| compound | symmetry | case | method | remark | result |
|---|---|---|---|---|---|
| Hf2UScN4 | R3m, rhombohedral | - | r2SCAN | - | mass per unit volume 11.76 g/cm³; energy above the convex hull of competing phases 42 meV/atom; cohesive energy (E_coh) 7.08 eV atom⁻¹; DOS at EF 0.34 per eV per atom |
| MnBeF4 | Cmcm, orthorhombic | double counting: following, kelvin: 600 | PBEsol+DMFT at 600 K | - | percentage of magnetic-ion-derived states at the poorer edge of the DMFT gap Eg, reported as 0 if Eg is zero or set by a wide band 0.0 %; site-averaged persistent magnetic moment μ_Mn in DMFT 4.9 Bohr magnetons |
| Pt5LuP | P4/mmm, tetragonal | - | r2SCAN | - | ΔHf -0.91 eV atom⁻¹ |
| Ni3V2Si | P63/mmc, hexagonal | ISPIN = 1 | r2SCAN | - | G-modulus 123 GPa; elastic modulus 315 GPa |
| NiCa4O5 | R-3m, rhombohedral | - | r2SCAN+U | - | mass per unit volume 3.91 g/cm³; energy above the convex hull of competing phases 49 meV/atom |
| Chevrel-phase Mo6DyS8 | - | - | r2SCAN | - | ΔHf -1.07 eV atom⁻¹ |
| WCuRbS4 | I-4, tetragonal | - | r2SCAN | - | incompressibility 19 GPa |
| CuFe3S5 | P1 | - | r2SCAN | - | maximum on-site magnetic moment 3.36 Bohr magnetons; saturation magnetisation μ_0M_s 0.00 T; energy advantage of parallel spin alignment over the best alternative arrangement -499 meV per magnetic atom |
| MnCaO2 | Pmmn, orthorhombic | - | r2SCAN+U | - | mass per unit volume 4.29 g/cm³; energy above the convex hull of competing phases 19 meV/atom |
| ScNaSe2 | R-3m, rhombohedral | - | r2SCAN | - | mass per unit volume 4.10 g/cm³; energy above the convex hull of competing phases -138 meV/atom |
| Ir2ScSi2 | Pbcm, orthorhombic | - | r2SCAN | - | ΔHf -0.98 eV atom⁻¹ |
| Sc3IrC | Pm-3m | - | PBE | - | mass per unit volume 6.55 g/cm³; energy above the convex hull of competing phases 160 meV/atom; cohesive energy (E_coh) 6.04 eV atom⁻¹; DOS at EF 0.44 per eV per atom |
| ScLuSi2O7 | C2, monoclinic | - | r2SCAN | - | cell volume per atom 12.0 Å³/atom |
| MoKCl4 | C2, monoclinic | - | rev-vdW-DF2 | - | net magnetization 0.00 μ_B/atom |
| Sn5Mn3Li6O16 | Pc, monoclinic | - | r2SCAN+U | the magnetic order is undecided | maximum on-site magnetic moment 4.12 Bohr magnetons; saturation magnetisation μ_0M_s 0.00 T; energy advantage of parallel spin alignment over the best alternative arrangement -15 meV per magnetic atom |
| FeTaV2O8 | Imm2 | double counting: following, kelvin: 600 | PBEsol+DMFT at 600 K | - | proportion of states on the magnetic ions at that gap's poorer edge 43 % |
| LuOs2In | Fm-3m | - | r2SCAN | - | net magnetization 0.00 μ_B/atom |
| ordered Sr0.5Ca0.5MnO3 | I-42m, tetragonal | - | r2SCAN+U | - | ΔHf -2.51 eV atom⁻¹ |
| MnLi3O4 | Pmn21, orthorhombic | - | r2SCAN | the magnetic order is undecided | maximum on-site magnetic moment 1.49 Bohr magnetons; saturation magnetisation μ_0M_s 0.28 T; energy advantage of parallel spin alignment over the best alternative arrangement 0.0 meV per magnetic atom |
| Mn2BaP2 | I4/mmm, tetragonal | transition: Néel | r2SCAN fit to orders | - | Weiss temperature θ from a fit to spin-configuration energies -2469 K; spin-wave bandwidth from exchange constants fitted to magnetic orderings 209 meV; magnon velocity from energy mapping 40.8 km s⁻¹ |
| SnCdK2S4 | I-42m, tetragonal | - | HSEsol | - | cell volume per atom 24.8 Å³/atom |
| BiCs2Cl6 | P-3m1, trigonal | - | r2SCAN | - | ΔHf -1.59 eV atom⁻¹ |
| WFeCl5 | C2/m, monoclinic | - | r2SCAN+U+rVV10 | - | maximum on-site magnetic moment 3.56 Bohr magnetons; saturation magnetisation μ_0M_s 0.00 T; energy advantage of parallel spin alignment over the best alternative arrangement -18.5 meV per magnetic atom |
| Pd3Ir5Th4 | Pmmm, orthorhombic | - | r2SCAN | - | ΔHf -0.86 eV atom⁻¹ |
| CaSiF6 | R-3, rhombohedral | - | r2SCAN0 | - | cell volume per atom 13.9 Å³/atom |
| Ga3CsAs2Se2 | I-4m2, tetragonal | - | HSE06 | - | calculated smallest direct band-gap energy Eg,dir 1.61 eV |
| Ti2Co3Na4O10 | P-1, triclinic | - | r2SCAN+U | - | ΔHf -2.10 eV atom⁻¹ |
| IrLuSi | Pnma, orthorhombic | - | PBE | - | G-modulus 84 GPa; elastic modulus 214 GPa |
| LuAgK2Cl6 | Fm-3m, cubic | - | HSE06 | - | calculated band gap 4.96 eV |
| Zn2Cu5Tb2 | Cmc21, orthorhombic | ISPIN = 1 | PBE | - | mass per unit volume 8.75 g/cm³; DOS at EF 0.61 per eV per atom |
| SnCsI3 | R-3m, rhombohedral | - | r2SCAN+rVV10 | - | mass per unit volume 4.56 g/cm³; energy above the convex hull of competing phases 32 meV/atom; cohesive energy (E_coh) 2.76 eV atom⁻¹ |
| half-Heusler PtSmSb | - | - | PBE | - | cell volume per atom 25.1 Å³/atom |